Relaxed structures from a DFT study of Mo(N(CH3)2)4 adsorbed on Mo(321) precovered with 5.4 Si per nm²

They can include metastable forms and reference structures, such as a clean host or a free molecule. Learned potentials proposed many of the starting structures, and made any amorphous part.

A slab (C8H24Mo100N4Si9, net moment 0.5 μB), relaxed in rev-vdW-DF2 with the first 45 atoms held:
145
Lattice="13.6343 0 0 -5.9991 12.2436 0 0 0 30" pbc="T T F"
Mo 0 0 6
Mo 2.363 1.36 6
Mo 4.727 2.721 6
Mo 7.09 4.081 6
Mo 9.453 5.442 6
Mo -1.818 6.802 6
Mo 0.545 8.162 6
Mo 2.909 9.523 6
Mo 5.272 10.883 6
Mo 9.271 0.291 6.841
Mo 11.635 1.652 6.841
Mo 0.364 3.012 6.841
Mo 2.727 4.373 6.841
Mo 5.09 5.733 6.841
Mo 7.453 7.093 6.841
Mo -3.818 8.454 6.841
Mo -1.454 9.814 6.841
Mo 0.909 11.175 6.841
Mo 4.908 0.583 7.683
Mo 7.272 1.943 7.683
Mo 9.635 3.304 7.683
Mo -1.636 4.664 7.683
Mo 0.727 6.025 7.683
Mo 3.09 7.385 7.683
Mo 5.454 8.745 7.683
Mo 7.817 10.106 7.683
Mo -3.454 11.466 7.683
Mo 0.545 0.875 8.525
Mo 2.909 2.235 8.525
Mo 5.272 3.595 8.525
Mo 7.635 4.956 8.525
Mo 9.998 6.316 8.525
Mo -1.272 7.677 8.525
Mo 1.091 9.037 8.525
Mo 3.454 10.397 8.525
Mo 5.817 11.758 8.525
Mo 9.817 1.166 9.366
Mo 12.18 2.526 9.366
Mo 0.909 3.887 9.366
Mo 3.272 5.247 9.366
Mo 5.636 6.608 9.366
Mo 7.999 7.968 9.366
Mo -3.272 9.328 9.366
Mo -0.909 10.689 9.366
Mo 1.454 12.049 9.366
Mo 3.088 0.094 10.185
Mo 5.452 1.454 10.185
Mo 7.816 2.815 10.185
Mo 10.179 4.175 10.186
Mo -1.093 5.535 10.185
Mo 1.27 6.895 10.183
Mo 3.633 8.256 10.183
Mo 5.998 9.617 10.184
Mo -5.273 10.977 10.186
Mo 12.377 0.448 11.08
Mo 1.106 1.808 11.08
Mo 3.469 3.169 11.078
Mo 5.835 4.53 11.078
Mo 8.197 5.89 11.08
Mo -3.075 7.25 11.081
Mo -0.713 8.611 11.08
Mo 1.651 9.972 11.078
Mo 4.014 11.333 11.078
Mo 8.053 0.71 11.926
Mo 10.416 2.071 11.925
Mo -0.855 3.43 11.925
Mo 1.506 4.79 11.921
Mo 3.868 6.15 11.923
Mo 6.237 7.512 11.922
Mo 8.599 8.872 11.926
Mo -2.673 10.232 11.926
Mo -0.31 11.593 11.926
Mo 1.783 7.755 12.647
Mo 4.15 9.117 12.649
Mo 3.605 0.953 12.653
Mo 5.97 2.314 12.655
Mo 8.332 3.676 12.656
Mo 10.695 5.037 12.657
Mo -0.574 6.397 12.659
Mo 6.514 10.479 12.654
Mo -4.757 11.838 12.656
Mo 12.939 1.278 13.643
Mo 1.667 2.638 13.637
Mo 4.032 3.995 13.622
Mo 6.391 5.359 13.64
Mo 8.756 6.718 13.646
Mo -2.514 8.08 13.644
Mo -0.153 9.442 13.642
Mo 2.212 10.799 13.642
Mo 4.575 12.163 13.641
Mo 6.173 0.275 14.304
Mo 8.537 1.636 14.304
Mo 10.9 2.995 14.306
Mo -0.378 4.354 14.302
Mo 1.986 5.723 14.317
Mo 4.358 7.087 14.293
Mo 6.721 8.437 14.304
Mo -4.554 9.798 14.306
Mo -2.191 11.159 14.305
Si 1.71 0.391 15.016
Si 4.072 1.749 15.011
Si 6.432 3.106 15.015
Si 8.803 4.467 15.016
Si -2.473 5.83 15.019
Si -0.115 7.197 15.02
Si 2.245 8.541 14.997
Si 4.627 9.915 15
Si 6.981 11.271 15.016
H 2.073 5.217 16.744
H 3.871 5.304 16.867
H 6.57 6.057 16.992
H 3.006 3.812 17.326
C 2.969 4.918 17.358
H 6.579 8.552 17.448
H 3.633 9.281 17.739
H 1.87 9.43 17.953
C 6.34 5.932 18.068
H 5.782 4.99 18.184
C 6.317 8.313 18.498
C 2.843 9.467 18.48
H 7.299 5.845 18.613
N 5.557 7.068 18.551
N 2.856 5.401 18.721
H 0.748 5.164 18.862
H 5.727 9.149 18.897
H 2.974 10.491 18.878
H 7.26 8.232 19.07
H 1.708 3.771 19.433
C 1.672 4.876 19.396
Mo 3.903 6.832 19.505
N 2.909 8.49 19.561
H 0.848 8.633 20.073
H 1.615 5.254 20.428
C 1.847 8.694 20.543
H 4.263 4.26 20.97
H 1.938 9.696 21.003
N 4.276 6.337 21.35
H 1.907 7.941 21.342
C 4.584 4.967 21.747
H 5.668 4.825 21.922
H 4.471 8.328 22.021
C 4.7 7.306 22.353
H 5.787 7.24 22.552
H 4.061 4.711 22.688
H 4.176 7.126 23.312

A slab (C8H24Mo100N4Si9, net moment 0.5 μB), relaxed in rev-vdW-DF2 with the first 45 atoms held:
145
Lattice="13.6343 0 0 -5.9991 12.2436 0 0 0 30" pbc="T T F"
Mo 0 0 6
Mo 2.363 1.36 6
Mo 4.727 2.721 6
Mo 7.09 4.081 6
Mo 9.453 5.442 6
Mo -1.818 6.802 6
Mo 0.545 8.162 6
Mo 2.909 9.523 6
Mo 5.272 10.883 6
Mo 9.271 0.291 6.841
Mo 11.635 1.652 6.841
Mo 0.364 3.012 6.841
Mo 2.727 4.373 6.841
Mo 5.09 5.733 6.841
Mo 7.453 7.093 6.841
Mo -3.818 8.454 6.841
Mo -1.454 9.814 6.841
Mo 0.909 11.175 6.841
Mo 4.908 0.583 7.683
Mo 7.272 1.943 7.683
Mo 9.635 3.304 7.683
Mo -1.636 4.664 7.683
Mo 0.727 6.025 7.683
Mo 3.09 7.385 7.683
Mo 5.454 8.745 7.683
Mo 7.817 10.106 7.683
Mo -3.454 11.466 7.683
Mo 0.545 0.875 8.525
Mo 2.909 2.235 8.525
Mo 5.272 3.595 8.525
Mo 7.635 4.956 8.525
Mo 9.998 6.316 8.525
Mo -1.272 7.677 8.525
Mo 1.091 9.037 8.525
Mo 3.454 10.397 8.525
Mo 5.817 11.758 8.525
Mo 9.817 1.166 9.366
Mo 12.18 2.526 9.366
Mo 0.909 3.887 9.366
Mo 3.272 5.247 9.366
Mo 5.636 6.608 9.366
Mo 7.999 7.968 9.366
Mo -3.272 9.328 9.366
Mo -0.909 10.689 9.366
Mo 1.454 12.049 9.366
Mo 3.089 0.093 10.184
Mo 5.452 1.455 10.184
Mo 7.815 2.815 10.186
Mo 10.177 4.175 10.186
Mo -1.093 5.535 10.184
Mo 1.272 6.897 10.185
Mo 3.634 8.258 10.185
Mo 5.997 9.617 10.185
Mo -5.275 10.977 10.183
Mo 12.376 0.448 11.08
Mo 1.106 1.809 11.077
Mo 3.471 3.171 11.076
Mo 5.833 4.53 11.08
Mo 8.196 5.889 11.081
Mo -3.075 7.249 11.08
Mo -0.711 8.611 11.077
Mo 1.652 9.972 11.079
Mo 4.014 11.331 11.08
Mo 8.054 0.71 11.924
Mo 10.416 2.069 11.925
Mo -0.857 3.431 11.922
Mo 1.507 4.793 11.922
Mo 3.872 6.152 11.925
Mo 6.234 7.512 11.926
Mo 8.596 8.869 11.922
Mo -2.674 10.23 11.917
Mo -0.313 11.592 11.927
Mo 3.603 0.955 12.652
Mo 5.968 2.317 12.656
Mo 8.331 3.676 12.658
Mo 10.695 5.034 12.656
Mo -0.575 6.396 12.654
Mo 1.789 7.758 12.655
Mo 4.152 9.118 12.656
Mo 6.513 10.479 12.656
Mo -4.755 11.836 12.653
Mo 12.937 1.278 13.638
Mo 1.667 2.64 13.624
Mo 4.03 4.001 13.642
Mo 6.392 5.36 13.645
Mo 8.757 6.718 13.644
Mo -2.514 8.075 13.629
Mo -0.147 9.434 13.632
Mo 2.213 10.799 13.645
Mo 4.575 12.16 13.646
Mo 6.18 0.282 14.296
Mo 8.54 1.632 14.306
Mo 10.899 2.995 14.306
Mo -0.375 4.359 14.304
Mo 1.992 5.723 14.301
Mo 4.355 7.078 14.306
Mo 6.715 8.434 14.307
Mo -4.57 9.791 14.291
Mo -2.189 11.158 14.32
Si 1.717 0.396 15.001
Si 4.072 1.744 15.011
Si 6.443 3.11 15.014
Si 8.803 4.469 15.018
Si -2.471 5.833 15.016
Si -0.115 7.188 15.018
Si 2.251 8.548 15.018
Si 4.617 9.909 15.019
Si 6.984 11.277 15.016
H -2.514 10.303 16.339
H 0.659 2.873 16.585
H -1.259 11.454 17.021
H 2.308 3.26 17.116
C -2.004 10.693 17.283
C 1.301 3.023 17.482
H -4.596 9.992 17.52
H 13.039 1.115 17.717
H -1.484 9.802 17.684
H 6.333 1.351 17.866
H 5.019 3.6 17.916
H 0.9 3.891 18.041
N -2.986 11.195 18.213
N 1.304 1.839 18.331
C -4.042 10.214 18.456
C -0.056 1.398 18.64
C 5.776 1.115 18.793
N 4.458 1.744 18.76
C 4.551 3.201 18.835
H -3.614 9.265 18.827
H 5.687 0.023 18.873
Mo 2.809 0.765 18.912
H 3.555 3.652 18.935
H -0.622 2.212 19.13
H -4.76 10.588 19.201
H -0.042 0.532 19.318
H 6.368 1.482 19.652
H 5.168 3.511 19.698
N 2.451 0.469 20.802
H -2.515 10.875 20.904
H 1.415 2.289 21.066
C -2.906 11.653 21.572
C 1.903 1.509 21.665
H -2.068 12.042 22.183
H 2.691 1.984 22.283
H -3.632 11.187 22.264
H 1.154 1.08 22.357

A slab (C8H24Mo100N4Si9, net moment 0.5 μB), relaxed in rev-vdW-DF2 with the first 45 atoms held:
145
Lattice="13.6343 0 0 -5.9991 12.2436 0 0 0 30" pbc="T T F"
Mo 0 0 6
Mo 2.363 1.36 6
Mo 4.727 2.721 6
Mo 7.09 4.081 6
Mo 9.453 5.442 6
Mo -1.818 6.802 6
Mo 0.545 8.162 6
Mo 2.909 9.523 6
Mo 5.272 10.883 6
Mo 9.271 0.291 6.841
Mo 11.635 1.652 6.841
Mo 0.364 3.012 6.841
Mo 2.727 4.373 6.841
Mo 5.09 5.733 6.841
Mo 7.453 7.093 6.841
Mo -3.818 8.454 6.841
Mo -1.454 9.814 6.841
Mo 0.909 11.175 6.841
Mo 4.908 0.583 7.683
Mo 7.272 1.943 7.683
Mo 9.635 3.304 7.683
Mo -1.636 4.664 7.683
Mo 0.727 6.025 7.683
Mo 3.09 7.385 7.683
Mo 5.454 8.745 7.683
Mo 7.817 10.106 7.683
Mo -3.454 11.466 7.683
Mo 0.545 0.875 8.525
Mo 2.909 2.235 8.525
Mo 5.272 3.595 8.525
Mo 7.635 4.956 8.525
Mo 9.998 6.316 8.525
Mo -1.272 7.677 8.525
Mo 1.091 9.037 8.525
Mo 3.454 10.397 8.525
Mo 5.817 11.758 8.525
Mo 9.817 1.166 9.366
Mo 12.18 2.526 9.366
Mo 0.909 3.887 9.366
Mo 3.272 5.247 9.366
Mo 5.636 6.608 9.366
Mo 7.999 7.968 9.366
Mo -3.272 9.328 9.366
Mo -0.909 10.689 9.366
Mo 1.454 12.049 9.366
Mo 3.088 0.094 10.186
Mo 5.451 1.454 10.184
Mo 7.815 2.815 10.185
Mo 10.178 4.176 10.184
Mo -1.091 5.536 10.186
Mo 1.27 6.897 10.185
Mo 3.634 8.256 10.185
Mo 5.996 9.617 10.182
Mo -5.273 10.977 10.185
Mo 12.377 0.449 11.078
Mo 1.106 1.809 11.079
Mo 3.469 3.169 11.081
Mo 5.833 4.529 11.079
Mo 8.198 5.891 11.079
Mo -3.075 7.25 11.078
Mo -0.71 8.611 11.08
Mo 1.65 9.972 11.08
Mo 4.015 11.332 11.079
Mo 8.051 0.71 11.924
Mo 10.416 2.071 11.925
Mo -0.855 3.431 11.925
Mo 1.508 4.791 11.925
Mo 3.869 6.151 11.922
Mo 6.231 7.511 11.922
Mo 8.597 8.871 11.918
Mo -2.677 10.232 11.928
Mo -0.31 11.592 11.924
Mo 3.604 0.954 12.655
Mo 5.968 2.313 12.652
Mo 8.333 3.673 12.655
Mo 10.696 5.036 12.654
Mo -0.574 6.397 12.657
Mo 1.792 7.757 12.66
Mo 4.147 9.119 12.651
Mo 6.515 10.479 12.654
Mo -4.76 11.837 12.656
Mo 12.937 1.284 13.639
Mo 1.669 2.638 13.643
Mo 4.028 3.996 13.636
Mo 6.393 5.352 13.629
Mo 8.752 6.717 13.634
Mo -2.513 8.077 13.63
Mo -0.152 9.441 13.643
Mo 2.21 10.804 13.642
Mo 4.574 12.168 13.638
Mo 6.172 0.275 14.304
Mo 8.535 1.638 14.306
Mo 10.899 2.998 14.305
Mo -0.369 4.355 14.305
Mo 1.986 5.715 14.301
Mo 4.36 7.079 14.32
Mo 6.711 8.443 14.286
Mo -4.556 9.793 14.322
Mo -2.187 11.165 14.303
Si 1.704 0.386 15.015
Si 4.071 1.749 15.017
Si 6.43 3.102 15.011
Si 8.798 4.473 15.014
Si -2.461 5.831 15.006
Si -0.109 7.193 15.019
Si 2.254 8.559 15.016
Si 4.616 9.921 15.006
Si 6.971 11.287 15.006
H 5.102 6.247 16.44
H -4.171 8.755 16.419
H 4.489 7.716 17.299
H 8.522 10.034 17.29
C 4.814 6.68 17.442
C -4.387 9.223 17.424
H 6.754 4.79 17.619
H 9.919 6.608 17.607
H 3.961 6.076 17.806
H -3.428 9.648 17.776
H 4.16 10.324 18.219
H 6.405 11.623 18.199
N 5.926 6.6 18.372
N 8.758 8.226 18.357
C 6.377 5.22 18.565
C 9.724 7.144 18.554
H 5.539 4.588 18.914
H -2.947 7.55 18.917
N 6.021 9.708 19.014
Mo 6.984 8.044 19.118
C 4.566 9.81 19.111
H 7.751 10.923 19.14
C 6.658 11.021 19.093
H 4.108 8.813 19.17
H 7.179 5.176 19.317
H 9.353 6.421 19.296
H 4.268 10.387 20.006
H 6.317 11.574 19.988
N 7.271 7.571 20.985
H 9.102 8.606 21.144
H 5.458 6.508 21.175
C 6.24 6.949 21.808
C 8.336 8.156 21.79
H 6.677 6.145 22.43
H 8.82 7.379 22.412
H 5.767 7.678 22.493
H 7.952 8.937 22.474

A slab (C8H24Mo100N4Si9, net moment 0.5 μB), relaxed in rev-vdW-DF2 with the first 45 atoms held:
145
Lattice="13.6343 0 0 -5.9991 12.2436 0 0 0 30" pbc="T T F"
Mo 0 0 6
Mo 2.363 1.36 6
Mo 4.727 2.721 6
Mo 7.09 4.081 6
Mo 9.453 5.442 6
Mo -1.818 6.802 6
Mo 0.545 8.162 6
Mo 2.909 9.523 6
Mo 5.272 10.883 6
Mo 9.271 0.291 6.841
Mo 11.635 1.652 6.841
Mo 0.364 3.012 6.841
Mo 2.727 4.373 6.841
Mo 5.09 5.733 6.841
Mo 7.453 7.093 6.841
Mo -3.818 8.454 6.841
Mo -1.454 9.814 6.841
Mo 0.909 11.175 6.841
Mo 4.908 0.583 7.683
Mo 7.272 1.943 7.683
Mo 9.635 3.304 7.683
Mo -1.636 4.664 7.683
Mo 0.727 6.025 7.683
Mo 3.09 7.385 7.683
Mo 5.454 8.745 7.683
Mo 7.817 10.106 7.683
Mo -3.454 11.466 7.683
Mo 0.545 0.875 8.525
Mo 2.909 2.235 8.525
Mo 5.272 3.595 8.525
Mo 7.635 4.956 8.525
Mo 9.998 6.316 8.525
Mo -1.272 7.677 8.525
Mo 1.091 9.037 8.525
Mo 3.454 10.397 8.525
Mo 5.817 11.758 8.525
Mo 9.817 1.166 9.366
Mo 12.18 2.526 9.366
Mo 0.909 3.887 9.366
Mo 3.272 5.247 9.366
Mo 5.636 6.608 9.366
Mo 7.999 7.968 9.366
Mo -3.272 9.328 9.366
Mo -0.909 10.689 9.366
Mo 1.454 12.049 9.366
Mo 3.087 0.094 10.184
Mo 5.452 1.454 10.184
Mo 7.815 2.816 10.184
Mo 10.179 4.176 10.186
Mo -1.094 5.536 10.186
Mo 1.27 6.896 10.184
Mo 3.635 8.257 10.185
Mo 5.998 9.618 10.185
Mo -5.274 10.977 10.185
Mo 12.376 0.448 11.08
Mo 1.105 1.809 11.08
Mo 3.469 3.169 11.078
Mo 5.834 4.532 11.076
Mo 8.196 5.891 11.08
Mo -3.075 7.249 11.081
Mo -0.711 8.609 11.08
Mo 1.653 9.971 11.077
Mo 4.016 11.332 11.079
Mo 8.049 0.708 11.927
Mo 10.418 2.071 11.924
Mo -0.855 3.43 11.925
Mo 1.506 4.791 11.922
Mo 3.87 6.154 11.922
Mo 6.236 7.513 11.925
Mo 8.598 8.873 11.926
Mo -2.675 10.23 11.923
Mo -0.31 11.591 11.917
Mo 3.608 0.954 12.653
Mo 5.966 2.316 12.652
Mo 8.331 3.678 12.656
Mo 10.695 5.037 12.658
Mo -0.576 6.395 12.656
Mo 1.788 7.756 12.654
Mo 4.152 9.118 12.655
Mo 6.515 10.479 12.656
Mo -4.758 11.84 12.656
Mo 12.938 1.277 13.646
Mo 1.666 2.639 13.638
Mo 4.03 4.001 13.624
Mo 6.393 5.362 13.642
Mo 8.755 6.721 13.644
Mo -2.514 8.079 13.644
Mo -0.151 9.436 13.63
Mo 2.216 10.795 13.632
Mo 4.576 12.159 13.646
Mo 6.173 0.276 14.32
Mo 8.545 1.642 14.295
Mo 10.903 2.993 14.306
Mo -0.372 4.356 14.306
Mo 1.99 5.72 14.305
Mo 4.355 7.085 14.3
Mo 6.718 8.439 14.306
Mo -4.556 9.795 14.307
Mo -2.206 11.153 14.292
Si 1.711 0.393 15.017
Si 4.078 1.757 15.002
Si 6.437 3.105 15.01
Si 8.808 4.471 15.014
Si -2.467 5.83 15.018
Si -0.107 7.194 15.016
Si 2.248 8.548 15.019
Si 4.614 9.908 15.019
Si 6.98 11.27 15.019
H -0.144 11.687 16.352
H 3.142 4.303 16.576
H 7.128 0.582 17.019
H 4.786 4.675 17.132
C 0.378 12.074 17.289
C 3.773 4.446 17.483
H -2.225 11.414 17.541
H 1.845 2.573 17.703
H 0.891 11.179 17.689
H 8.769 2.673 17.874
H 7.513 4.952 17.938
H 3.371 5.317 18.037
N 5.407 0.347 18.225
N 3.754 3.262 18.33
C -1.661 11.624 18.472
C 2.385 2.84 18.63
C 8.21 2.448 18.803
N 6.906 3.107 18.776
H -1.242 10.667 18.837
H 8.097 1.359 18.882
Mo 5.237 2.164 18.923
C 7.033 4.561 18.855
H 6.048 5.035 18.955
H 1.83 3.659 19.125
H -2.367 12.005 19.225
H 2.382 1.968 19.301
H 8.813 2.8 19.66
H 7.656 4.856 19.72
N 4.866 1.876 20.811
H 5.886 0.031 20.921
H 3.84 3.703 21.067
C 5.494 0.812 21.586
C 4.319 2.92 21.67
H 6.327 1.195 22.206
H 4.757 0.35 22.271
H 5.104 3.39 22.294
H 3.561 2.496 22.356
